Computed values

The (11-20) surface of BaZrPI [R3m] (4.1 Å film) was studied in PBEsol, where its work function equals 2.50 eV.
Within RPBE, a (100)-oriented surface of Ni2CuSn [Ama2] (slab thickness = 6.5 Å) is found to have a work function of 4.36 eV.